First-principles data

According to G0W0@r2SCAN, InBrF2 in Cc, no. 9 has a calculated QP gap at the G0W0 level of 4.21 eV.